DFT results

compound & system & functional & remark & quadrupole coupling C_Q of ¹⁷O [MHz] \\
\hline
low-density amorphous structure of InGaZnO4 at 5.53 grams per cubic centimetre & O atom (bonded to 2 In and 1 Zn; to 2 In and 2 Zn without the defect; 2.99 Å from the defect) at an O vacancy (charge +2; the missing O was bonded to 1 In and 2 Ga; nearest metals In at 2.3 Å, Ga at 2.5 Å, Zn at 2.9 Å, Ga at 3.1 Å and Ga at 3.5 Å) & HSE06 on r²SCAN geometries & such values missed their lab check; a learned potential made the glass & -5.50 \\